Simulation summary

We ran HSE06 hybrid DFT on a C dangling bond (backed by three Si) with B in place of the C near the interface of Al2O3 on 4H-SiC(0001) (1.1 Å into the 4H-SiC from interface 2, the C face, (000-1), of 4H-SiC against Al2O3) (remark: one site in one model; not checked against measurements) and found that its passivation reaction energy (negative if exothermic) exchanging atoms with α-rhombohedral B and graphite (Fermi level at mid-gap of 4H-SiC) is 1.33 eV.